We ran PBE0-D3(BJ)//ωB97X-D3(BJ) on the precursor complex in the gas-phase ligand metathesis of Rh(CH2CHCH2)3 with Al(CH3)2Cl giving Rh(CH2CHCH2)2Cl and Al(CH2CHCH2)(CH3)2 (spin-zero state) (remark: not checked against measurements) and found that its enthalpy at 298 K relative to the separated reactants is -50.3 kJ/mol.
When the product complex (PC) for the abstraction MoCl4(g) + CH3(g) → MoCl3(g) + CH3Cl(g) (S = 3/2) is calculated with PW6B95-D3(BJ)//ωB97X-D3(BJ) (remark: not checked against measurements), the enthalpy at 298 K relative to the separated reactants is -43.2 kJ/mol.
We ran ωB97M-V//ωB97X-D3(BJ) on the pre-reactive complex for the protonolysis reaction AlF3 + HCOOH → Al(HCOO)F2 + HF in the gas phase (spin-zero state) (remark: not checked against measurements) and found that its enthalpy at 298 K relative to the separated reactants is -160.5 kJ/mol.
When the pre-reactive complex for the protonolysis reaction Al(CH3)3 + HCOOH → Al(HCOO)(CH3)2 + CH4 in the gas phase (spin-zero state) is calculated with PBE0-D3(BJ)//ωB97X-D3(BJ) (remark: not checked against measurements), the enthalpy at 298 K relative to the separated reactants is -82.0 kJ/mol.
We ran PW6B95-D3(BJ)//ωB97X-D3(BJ) on the reactant complex of the gas-phase oxidative addition MoBr4 + SiH4 → MoH(SiH3)Br4 (triplet) (remark: not checked against measurements) and found that its enthalpy at 298 K relative to the separated reactants is -8.4 kJ/mol.
We ran ωB97M-V//ωB97X-D3(BJ) on the precursor complex in the gas-phase ligand metathesis of Pt(CH3)2(CO)2 with AlCl3 giving Pt(CH3)Cl(CO)2 and Al(CH3)Cl2 (spin-zero state) (remark: not checked against measurements) and found that its enthalpy at 298 K relative to the separated reactants is -74.1 kJ/mol.
When the precursor complex in the gas-phase ligand metathesis of MoCl5 with Zn(C2H5)2 giving Mo(C2H5)Cl4 and Zn(C2H5)Cl (doublet spin state) is calculated with ωB97M-V//ωB97X-D3(BJ) (remark: not checked against measurements), the enthalpy at 298 K relative to the separated reactants is -23.5 kJ/mol.
When the reactant complex of the gas-phase reaction HfCpCl3 + SiH3NHSiH3 → Hf(N(SiH3)2)Cl3 + CpH (singlet; second reactant: a molecular model of an imide bridge; surface modeled: silicon nitride) is calculated with ωB97M-V//ωB97X-D3(BJ) (remark: not checked against measurements), the enthalpy at 298 K relative to the separated reactants is -36.0 kJ/mol.
We ran r²SCAN-D4//ωB97X-D3(BJ) on a ligand-transfer intermediate in the gas-phase reaction Al(CH3)2Cl + AlI3 → Al(CH3)2I + AlClI2 (S = 0, new bonds formed and old bonds not yet broken) (remark: not checked against measurements) and found that its enthalpy at 298 K relative to the separated reactants is -114.4 kJ/mol.
When the product complex of the gas-phase reaction Al(CH3CH(CH3)O)(CH3)2 + SiF(OSiH3)3 → Al(CH3)2F + Si(OSiH3)3(OCH(CH3)2) (singlet; second reactant: a molecular model of a fluoride; surface modeled: silica) is calculated with r²SCAN-D4//ωB97X-D3(BJ) (remark: not checked against measurements), the enthalpy at 298 K relative to the separated reactants is -129.2 kJ/mol.
When the precursor complex in the gas-phase ligand metathesis of MoO2Br2 with AlCl3 giving MoO2BrCl and AlBrCl2 (spin-zero state) is calculated with PW6B95-D3(BJ)//ωB97X-D3(BJ) (remark: not checked against measurements), the enthalpy at 298 K relative to the separated reactants is -97.5 kJ/mol.
We ran r²SCAN-D4//ωB97X-D3(BJ) on the reactant complex of the gas-phase protolysis TiCl4 + (CH3)2NNH2 → Ti(CH3N(CH3)NH)Cl3 + HCl (singlet) (remark: not checked against measurements) and found that its enthalpy at 298 K relative to the separated reactants is -70.4 kJ/mol.